Computed values

The (C_O–Ga_Zr) defect complex in m-zirconium dioxide (charge +2, spin 1/2, on the O site with 3 Zr at a mean 2.09 Å, about C1 symmetry, nucleus: Zr with 7 O at 2.05 to 2.28 Å, 3.11 Å from the atom with the most spin) was studied in PBEsol on HSE06 geometries, where its quadrupole coupling eQVzz/h of ⁹¹Zr equals -20.6 MHz and its net spin on the atom (in its Voronoi cell) equals 0.008 electrons.
Within LAK with a full core hole on r2SCAN geometries, an O atom (neighbours Ga at 1.80 Å (which has 4 O), Ga at 1.86 Å (6 O), Ga at 2.33 Å (5 O); 3.69 Å from the defect) at an O vacancy (charge 0; the missing O was bonded to 3 Ga; nearest metals Ga at 1.3 Å, Ga at 1.4 Å, Ga at 3.0 Å, Ga at 3.2 Å and Ga at 3.5 Å) in amorphous Ga-Zn oxide (Ga:Zn = 5:1) (1 eV broadening, energy scale calibrated to ZnO's measured peak) (remark: not checked against measurements; a learned potential made the glass; includes a lasting rearrangement of the glass) is found to have a peak cross-section of the O K-edge absorption (1st of 2 peaks) of 0.87 Mb and a peak cross-section of the O K-edge absorption (2nd of 2 peaks) of 0.77 Mb.
An O atom (bonded to 3 Ga at 1.86 to 1.91 Å) (the higher in coupling of 2 such) in amorphous In-Ga oxide (In:Ga = 1:5) (defect-free, quenched sample 8) was studied in HSE06 on r2SCAN geometries (remark: such values missed their lab check; a learned potential made the glass), where its quadrupole coupling C_Q of ¹⁷O equals 6.61 MHz.
Within DFT (r2SCAN), Sr on Hf's site next to W on Hf's site in monoclinic HfO2 (P21/c) (charge 0) (remark: such values missed their lab check, which had only other elements) is found to have an initial-state Hf 4f binding-energy shift from the perfect crystal (one atom 4.5 Å from the defect's centre, the lower in value of 2 sorts there) of -0.09 eV and an initial-state Hf 4f binding-energy shift from the perfect crystal (one atom 4.5 Å from the defect's centre, the higher in value of 2 sorts there) of 0.14 eV.
Within DFT (r2SCAN), an O vacancy with added H near the interface of HfO2/SiO2 on Si(001) (model 2) (0.8 Å into the amorphous SiO2 from interface 1, the upper (001) face of Si against SiO2) (remark: one site in one model; the passivant doesn't stay bonded at the defect; its depth differs with its charge; the same calculation in HSE06 missed its lab check) is found to have a transition level above valence band of Si (+1/-1) of 0.34 eV.
N on O's site next to N on O's site in HfSiO4 (I41/amd) (charge -1, spin 1/2, about C1 symmetry, nucleus: Si with 3 O at 1.62 to 1.63 Å and 1 N at 1.70 Å, 1.7 Å from the atom with the most spin) was studied in PBEsol on HSE06 geometries (remark: this charge is never the stable one; the isotropic part lacks core polarization), where its isotropic ²⁹Si hyperfine coupling a equals 24.2 MHz and its axial ²⁹Si hyperfine coupling b (A∥ = a + 2b) equals 1.04 MHz.
Within r2SCAN+rVV10, the band of the C-C stretch of CH bonded to two C and Hf (mixed with the bend of CH bonded to two C and Hf; C-C stretch of CH3 bonded to C; the highest in wavenumber of 4 such; one mode per cell) at the reacting site after the step O-H* + Hf(MeCp)2Me(OMe) → O-Hf(MeCp)2(OMe)* + CH4 on hydroxylated α-Al2O3(0001), with 15.3 bridging OH per nm² (1.4 nm² cell) (remark: such values missed their lab check in r2SCAN+rVV10; the product may have lower forms) is found to have a harmonic wavenumber of 1526 cm-1 and a harmonic wavenumber with D in place of H of 1483 cm-1.
An Er_Ga center in GaAlSb₂ (P4̄m2) (ordered alloy) was studied in hybrid DFT (HSE06), where its only stable charge equals 0.00 e.
the gas-phase dissociation VCl3(NHtBu)⁺ → VCl2(NHtBu)⁺ + Cl was studied in ωB97M-V//ωB97X-D3(BJ) (remark: not checked against measurements; the double hybrid and the other functionals disagree; the ion is at best metastable), where its dissociation energy at 0 K equals 2.67 eV.
The band of the twist of SiH2 bonded to two Si (mixed with the rock of SiH3 bonded to Si; one mode per cell) at the reacting site after the step Si2H6(g) → Si2H5* + H* (at two neighbouring top atoms (bare Si and bare Si)) on H-terminated Si(111) (apart from the reaction site) (cell area 1.2 nm²) was studied in rev-vdW-DF2 (remark: not checked against measurements; the product may have lower forms), where its infrared intensity (per cell, field normal to the surface) equals 0.8 km/mol.
(Sc, W)-codoped t-ZrO₂ (P42/nmc) with dopants on 6.25% and 3.12% of cation sites, respectively (cell and ions relaxed to zero stress, single Zr₂₉Sc₂WO₆₄ SQS cell) was studied in hybrid DFT (HSE06) (remark: not checked against measurements; the cell is held, and may deform if free), where its mean optical permittivity equals 4.71.
Within CCSD(T)//ωB97X-D3(BJ), the reaction of Ta(CH₃)Cl₄ with HCl to form TaCl₅ and CH₄ in the gas phase (remark: the same calculation in ωB97M-V missed its lab check on activation energies; its basis overbinds saddles with such heavy atoms, so the barrier is probably too low) is found to have an activation enthalpy at 298 K (from separated reactants, singlet path) of 27.8 kJ/mol.
The (Al_C–O_C) defect complex in cubic diamond (carbon) (charge -2, spin 1/2, about C1 symmetry, nucleus: O with 1 C at 1.29 Å and 1 Al at 1.64 Å, part of the defect, 1.88 Å from the atom with the most spin) was studied in hybrid DFT (HSE06), where its isotropic ¹⁷O hyperfine coupling a equals -220 MHz, its axial ¹⁷O hyperfine coupling b (A∥ = a + 2b) equals -15.4 MHz, its quadrupole coupling eQVzz/h of ¹⁷O equals -9.92 MHz, its field-gradient asymmetry η equals 0.41, its net spin on the atom (in its Voronoi cell) equals 0.115 electrons and its net s spin on the atom (in its PAW sphere) equals 0.024 electrons.
Within rev-vdW-DF2, the band of the bend of OH bonded to Hf and Si (one mode per cell) at the reacting site before the step O-HfBr3* + H2O → O-HfBr2(OH)* + HBr (earlier: HfBr4 binds at O-H and loses Br as HBr) on α-cristobalite SiO₂(101) slab bearing 4.9 single silanols (≡Si-OH) per square nanometer of surface (cell area 1.6 nm²) (remark: such values missed their lab check in r2SCAN+rVV10) is found to have a harmonic wavenumber of 1130 cm-1.
An ordered alloy with B substituting for 1 of 8 N atoms in titanium nitride (Fm3̄m) (neutral Ti8N7B cell of symmetry Fm-3m, in tension along [100], other stresses relaxed) was studied in DFT-PBEsol, where its true tensile stress (at 15% tensile strain) equals 32.8 GPa and its true tensile stress (at 17.5% tensile strain) equals 32.0 GPa.
Within rev-vdW-DF2, the reaction HCOOH* → COOH* + H* on Ru(0001) precovered with 1.3 dmbd per nm² (1.59 nm² cell, dmbd: 2,3-dimethylbutadiene) (remark: this method missed its lab check on clean surfaces' barriers; the clean surface's cell may differ in width) is found to have an energy of the transition state less that on the clean surface, both relative to the gas of 0.07 eV.